Calculated properties

[r2SCAN+SOC] A15 Mo₃Sn (space group Pm-3n, cubic), Mg_Mo defect, on 1 of 24 sublattice sites: substitutional energy = 0.78 eV
[r2SCAN+SOC] Hf₂Zr₂WC₅ (space group R3m, rhombohedral), Nb_Hf defect (site 2 of 2), on 1 of 6 sublattice sites (remark: doubtful: it includes the strain energy of another functional's geometry): substitutional energy = 0.59 eV
[r2SCAN+rVV10] CaCo₂SiGe (space group I4mm, tetragonal), Zn_Si defect, on 1 of 5 sublattice sites: substitutional energy = 1.82 eV
[r²SCAN] BaSrAg₂P₂ (space group P-3m1, trigonal), S_P defect, on 1 of 8 sublattice sites: substitutional energy = -0.38 eV